Calculated properties

La substituting for Ta in wolframite InTaO4 in P2/c (1 in 4) was studied in optB88-vdW, where its net spin magnetisation per cell equals 2 μB and its largest atomic spin magnetic moment equals 0.350 μB.